DFT results

Crystal  Space group  System  Functional  Remark  Result  expt.
Hf2TiVO8  C2/m  -  GGA-PBEsol  -  enthalpy of formation -3.1 eV per atom  -
CuMnSb  I-4m2  uniaxial strain ε = +2% along [110]  GGA-PBE  -  average transverse strain -0.767 %  -
NaLuO2  R-3m  -  rSCAN  -  calculated VBM–CBM gap 4.3 eV  -
ZrPtS2Se2  Pm  -  r2SCAN0  -  calculated VBM–CBM gap 1.6 eV  -
CdSnZnO3  P4mm  -  HSE06@PBE  -  calculated direct band gap 1.448 eV  -
LaLuAl2O6  P4/mmm  -  GGA-PBEsol  -  conduction-band effective mass 0.49 m0  -
NbTi3O8  C2/m  -  r²SCAN  -  shortest Nb nearest-neighbour distance 1.993 Å; longest Nb–neighbour distance in the first coordination sphere 2.005 Å  -
B1 lithium chloride  -  -  GGA-PBEsol  -  calculated VBM–CBM gap 6.3 eV  band gap = 9.4 eV (NaCl structure)
CdSn5O6  Cm  uniaxial strain ε = +1.5% along [100]  LDA  -  energy difference ΔE with respect to the unstrained lattice 1.026 meV/atom; tension-positive uniaxial stress 1.257 GPa  -
cubic barium zirconate  Pm-3m  +1.5% (001) biaxial strain  GW (G0W0@PBEsol)  -  calculated VBM–CBM gap 4.7 eV  unstrained BaZrO3 (cubic perovskite, Pm-3m): band gap = 5.3 eV
MoO3  -  sheet, -1% uniaxial strain in its plane, at right angles to a shortest lattice vector  HSE03  -  calculated VBM–CBM gap 2.6 eV  -
Sc2InN3  P-3m1  at 4.5 GPa  GGA-PBE  -  calculated VBM–CBM gap 1.0 eV  -
In3I2Br  P-6m2  -  GGA-PBE  without LO-TO splitting  highest-frequency Γ mode without LO–TO splitting 99 cm-1  -
ZnO  F-43m  -  GGA-PBE  -  ν_VRH 0.359; vL (polycrystal) 5.799 km s⁻¹; polycrystalline shear wave velocity 2.721 km s⁻¹; Debye temperature (elastic) 394.8 K  ZnO (P63mc): longitudinal speed of sound = 6350 m/s, or 6.35 km/s, transverse speed of sound = 2.945 km/s (300 K); ZnO (wurtzite, P63mc): Poisson's ratio = 0.35 (single crystal, average computed from measured stiffnesses), Debye temperature = 416 K (calorimetric, low-temperature limit)
Ge2As2Te5  P3m1  14% unlike-species pairs, P3m1 ordering  LDA  doubtful: it includes the strain energy of another functional's geometry  energy per atom referenced to the P-3m1-ordered phase with 29% unlike pairs 11.68 meV/atom  -
Ga2PAs  F-43m  -  r2SCAN+D3(BJ)  doubtful: it includes the strain energy of another functional's geometry  energy relative to the P-4m2 ordering 1.496 meV/atom  -